Calculated properties

PBEsol+D3 run on Hg4SeSTe2 (No. 5) (remark: doubtful: it includes the strain energy of another functional's geometry) finished: enthalpy of mixing ΔH_mix from the I-42d end members Hg2SeTe and Hg2STe = 0.633 meV per atom